Simulation summary

formula & system & theory & remark & result \\
\hline
non-crystalline Ga-Zn oxide of metal composition Ga:Zn = 5:1 & Ga atom (bonded to 5 O; 3.93 Å from the defect) at an O vacancy (charge +2; the missing O was bonded to 3 Ga; nearest metals Ga at 1.8 Å, Ga at 1.9 Å, Ga at 2.6 Å, Ga at 3.2 Å and Ga at 3.3 Å) & r²SCAN & such values missed their lab check; a learned potential made the glass; includes a lasting rearrangement of the glass & gallium-71 quadrupolar coupling C_Q -17.5 MHz; electric field gradient asymmetry parameter 0.35 \\
amorphous In-Ga oxide (In:Ga = 1:1) & Ga atom (bonded to 5 O; 2.06 Å from the defect) at an O vacancy (charge +2; the missing O was bonded to 1 In and 2 Ga; nearest metals Ga at 2.1 Å, In at 2.3 Å, Ga at 2.4 Å, Ga at 3.0 Å and In at 3.5 Å) & HSE06 on r²SCAN geometries & such values missed their lab check; a learned potential made the glass & gallium-71 quadrupolar coupling C_Q 12.6 MHz \\
glassy Ga$_2$O$_3$ & Ga atom (bonded to 5 O; 1.62 Å from the defect) at an O vacancy (charge +2; the missing O was bonded to 3 Ga; nearest metals Ga at 1.6 Å, Ga at 2.1 Å, Ga at 2.2 Å, Ga at 3.1 Å and Ga at 3.3 Å) & r²SCAN & such values missed their lab check; a learned potential made the glass; includes a lasting rearrangement of the glass & gallium-71 quadrupolar coupling C_Q 20.0 MHz; electric field gradient asymmetry parameter 0.10 \\
non-crystalline In-Ga oxide of metal composition In:Ga = 1:2 & Ga atom (with a share of the trapped electrons; neighbours O at 1.84, 1.84 and 1.99 Å; nearest metal In at 2.54 Å; 4.52 Å from the defect) at interstitial H (charge -1; as a hydroxyl; nearest metals Ga at 2.5 Å, In at 2.7 Å, Ga at 3.1 Å, In at 3.2 Å and Ga at 3.2 Å) & HSE06 on r²SCAN geometries & such values missed their lab check; a learned potential made the glass; the structure isn't a minimum in HSE06; metals trap two of the electrons, and in HSE06 such forms are almost never as stable as charge +1; includes a lasting rearrangement of the glass & gallium-71 quadrupolar coupling C_Q 30.7 MHz; electric field gradient asymmetry parameter 0.80 \\